First-principles data

At the DD-r2SCANH with spin-orbit coupling level, the lanthanum gallium titanium oxide La₅GaTi₄O₁₇ (Pnnm) shows a theoretical Eg of 4.78 eV.
According to r2SCAN, Cs3Bi2V3O12 (R3c) has a mass per unit volume of 4.61 g/cm^3, an energy relative to competing phases of 28 meV per atom and a crystal binding energy relative to isolated atoms of 4.96 eV per atom.
At the Meep, on r2SCAN+U with the gap of HSE06 level, RhWO4 (Cmmm) shows a WGP extinction ratio at 365 nm of 21.0 dB and a TM transmittance of the wire-grid polarizer at 365 nm of 69 %.
At the r2SCAN level, F₂InO₄VZn (Pna2₁) shows a cell volume per atom of 12.6 Å^3/atom.
At the Slack's formula on r2SCAN's elastic constants level, B₄O₈Si (C2) shows a phonon thermal conductivity at T = 300 K (Slack model) of 45.4 W/mK.
At the r2SCAN+U level, La3Ni2TaO9 (P21/c) shows a magnetic moment per atom of 0.00 Bohr magnetons per atom.
According to r2SCAN+rVV10, As₂Te₂W (P3m1) has a mass per unit volume of 7.54 g/cm^3, an energy relative to competing phases of 28 meV per atom and a crystal binding energy relative to isolated atoms of 3.95 eV per atom.
At the r2SCAN level, InO (I4/mmm) shows a bulk modulus of 96 GPa.
According to PBEsol, NdLu3Ti4O14 (R32) (remark: 4f levels left out) has a theoretical direct gap Eg^dir of 3.07 eV.
At the Boltzmann equation in PET-MAD, on a structure that the potential relaxed and DFT didn't level, the magnesium aluminum telluride MgAl₂Te₄ (Pmm2) (temperature: 300) shows an average κL at 300 K (MLIP, BTE) of 7.11 W/mK, a κL along the highest-κL direction (BTE, MLIP, 300 K) of 10.54 W/mK, a κL along the lowest-κ direction at 300 K (MLIP, BTE) of 3.35 W/mK, a ratio of largest to smallest principal lattice thermal conductivity at 300 K from the phonon Boltzmann equation with a machine-learnt potential of 3.15, a direction-averaged LTC in the isotopically pure limit at 300 K (MLP-based phonon BTE) of 7.48 W/mK and a mean relative phonon linewidth at 300 K (BTE, machine-learning potential) of 0.80 %.
According to r2SCAN, InGa25N4 (R-3m) has an E_f of 0.03 eV per atom.
According to perturbation theory (r2SCAN), Ag₂GeMgTe₄ (I-4) has an ε∞ (AMSET input) of 9.9.